DFT results

Q: What does WC give for NaBeAs in P4/nmm (remark: doubtful: it includes the strain energy of another functional's geometry)?
A: The total energy with respect to the P63/mmc structure is -0.86 meV atom⁻¹.

Q: What does WC give for SnCu in R3̄m (remark: doubtful: it includes the strain energy of another functional's geometry)?
A: The total energy with respect to the P63/mmc structure is 183.2 meV atom⁻¹.

Task: estimate the HISS result for NbAuAl in P6̄m2 (remark: doubtful: it includes the strain energy of another functional's geometry).
Answer: total energy with respect to the P63/mmc structure 38.80 meV atom⁻¹

Q: What does HSE06 give for RhAl₃ in Cmcm (remark: doubtful: it includes the strain energy of another functional's geometry)?
A: The total energy with respect to the P63/mmc structure is 8.45 meV atom⁻¹.

Task: estimate the HISS result for AuSn in Cmcm (remark: doubtful: it includes the strain energy of another functional's geometry).
Answer: total energy with respect to the P63/mmc structure 72.63 meV atom⁻¹

Task: estimate the MS2 result for Ti₂GaN in R3m (remark: doubtful: it includes the strain energy of another functional's geometry).
Answer: total energy with respect to the P63/mmc structure 28.47 meV atom⁻¹

Task: estimate the RPA@r2SCAN result for Sc₂TeSe in R3̄m.
Answer: total energy with respect to the P63/mmc structure 56.82 meV atom⁻¹

Q: What does PET-MAD-S 1.6 (machine-learned potential) give for Hf₂N₂S in P3̄m1?
A: The total energy with respect to the P63/mmc structure is 1.15 meV atom⁻¹.

Q: What does PBEsol give for WRu3 in Pmm2?
A: The total energy with respect to the P63/mmc structure is 38.51 meV atom⁻¹, the VRH Poisson's ratio is 0.271, the isotropic aggregate VP is 6.320 km/s, the transverse elastic wave velocity in the polycrystal is 3.543 km/s and the Debye temperature from elastic constants is 488.1 K.

Q: What does HSE06 give for V2CGe in C2/m (remark: doubtful: it includes the strain energy of another functional's geometry)?
A: The total energy with respect to the P63/mmc structure is 107.3 meV atom⁻¹.

Q: What does r2SCAN+rVV10 give for gamma-GaSe in R3m (remark: doubtful: it includes the strain energy of another functional's geometry)?
A: The total energy with respect to the P63/mmc structure is -0.42 meV atom⁻¹.

Task: estimate the HSE06 result for rock-salt ScSe in Fm-3m (remark: doubtful: it includes the strain energy of another functional's geometry).
Answer: total energy with respect to the P63/mmc structure 42.79 meV atom⁻¹

Task: estimate the HSE03 result for Ti₂CAs in R3̄m (remark: doubtful: it includes the strain energy of another functional's geometry).
Answer: total energy with respect to the P63/mmc structure 100.0 meV atom⁻¹

Q: What does vdW-DF3-opt1 give for LaTeF in P4/nmm (remark: doubtful: it includes the strain energy of another functional's geometry)?
A: The total energy with respect to the P63/mmc structure is 26.79 meV atom⁻¹.

Q: What does PBEsol give for Hf₂N₂Se in P3̄m1?
A: The total energy with respect to the P63/mmc structure is 15.83 meV atom⁻¹.

Q: What does r2SCAN give for delafossite CuGaO2 in R-3m?
A: The total energy with respect to the P63/mmc structure is -0.05 meV atom⁻¹.